{"formula": "hexagonal pentatitanium trisilicide", "sg": "P63/mcm", "case": "migration of the N interstitial", "xc": "r2SCAN+rVV10 on rescaled r2SCAN geometries", "remark": "not checked against measurements", "migration barrier for diffusion in three dimensions (without zero-point energy) [eV]": 4.54, "migration barrier for diffusion in three dimensions (with zero-point energy from r2SCAN) [eV]": 4.53}
{"formula": "cubic tantalum", "sg": "Im-3m", "case": "migration of the B interstitial", "xc": "RPBE on rescaled r2SCAN geometries", "remark": "the same calculation in r2SCAN missed its lab check on diffusivities", "migration barrier for diffusion in three dimensions (without zero-point energy) [eV]": 1.00, "migration barrier for diffusion in three dimensions (with zero-point energy from r2SCAN) [eV]": 0.96}
{"formula": "hexagonal Ti2AlC", "sg": "P63/mmc", "case": "migration of the F interstitial", "xc": "RPBE on rescaled r2SCAN geometries", "remark": "not checked against measurements", "migration barrier for diffusion in three dimensions (without zero-point energy) [eV]": 4.95, "migration barrier for diffusion in three dimensions (with zero-point energy from r2SCAN) [eV]": 4.96}
{"formula": "cubic tungsten", "sg": "Pm-3n", "case": "migration of the Cl interstitial", "xc": "r2SCAN+rVV10 on rescaled r2SCAN geometries", "remark": "not checked against measurements", "migration barrier for diffusion in three dimensions (without zero-point energy) [eV]": 1.05, "migration barrier for diffusion in three dimensions (with zero-point energy from r2SCAN) [eV]": 1.03}
{"formula": "tetragonal TiAlN2", "sg": "I41/amd", "case": "migration of the Ar interstitial, at rest Ar takes a site of N and pushes that atom out", "xc": "r2SCAN+rVV10 on rescaled r2SCAN geometries", "remark": "not checked against measurements; the small cell strains the interstitial, raising its energy; the small cell strains the saddle, raising its energy", "migration barrier for diffusion in three dimensions (without zero-point energy) [eV]": 2.55, "migration barrier for diffusion in three dimensions (with zero-point energy from r2SCAN) [eV]": 2.54}
{"formula": "tetragonal tungsten disilicide", "sg": "I4/mmm", "case": "migration of the S interstitial", "xc": "r2SCAN+rVV10 on rescaled r2SCAN geometries", "remark": "not checked against measurements", "migration barrier for diffusion in three dimensions (without zero-point energy) [eV]": 1.88, "migration barrier for diffusion in three dimensions (with zero-point energy from r2SCAN) [eV]": 1.84}
{"formula": "RhSi", "sg": "Pnma", "case": "Cl migration by the interstitial mechanism, at rest Cl takes a site of Si and pushes that atom out", "xc": "RPBE on rescaled r2SCAN geometries", "remark": "not checked against measurements; the small cell strains the saddle, raising its energy; the barrier for three-dimensional diffusion is at rougher settings; one hop wasn't confirmed by a DFT saddle, so a barrier may be higher", "migration barrier for diffusion in three dimensions (without zero-point energy) [eV]": 1.44, "migration barrier for diffusion in three dimensions (with zero-point energy from r2SCAN) [eV]": 1.43}
{"formula": "Ta5N6", "sg": "P63/mcm", "case": "F migration by the interstitial mechanism", "xc": "r2SCAN+rVV10 on rescaled r2SCAN geometries", "remark": "not checked against measurements; the real crystal is probably full of vacancies, unlike this ideal one", "migration barrier for diffusion in three dimensions (without zero-point energy) [eV]": 3.58, "migration barrier for diffusion in three dimensions (with zero-point energy from r2SCAN) [eV]": 3.58}